Crystal & Symmetry & Case & Theory & Ratio of coherences' conductivity κ_C to total lattice thermal conductivity at 300 K (Boltzmann equation, machine-learned force field) [%] & MLIP-BTE ratio of four-phonon to total scattering for heat-conducting modes at T = 300 K [%] & MLIP-BTE mean free path Λ_50 at 50% thermal conductivity accumulation at 300 K [nm] & Phonon thermal conductivity along a at 300 K from the BTE with MLIP force constants [W/(m·K)] & Phononic thermal conductivity κ_ph parallel to the crystallographic b axis at 300 K from the BTE with a machine learning potential (MLP) [W/(m·K)] & κ_ph ∥ c (300 K, BTE, ML potential) [W/(m·K)] & experimental value \\
\hline
AlN & P63mc & temperature: 300, grain: 20 & Boltzmann equation in PET-OMAD, on a structure that the potential relaxed and DFT didn't & 0.05 & 2.9 & 286.1 & 326.75 & 326.75 & 299.69 & AlN (wurtzite, P63mc): thermal conductivity 180 W/(m K) (ceramic), thermal conductivity 2.85 W/(cm K) (300 K, highest measured value) \\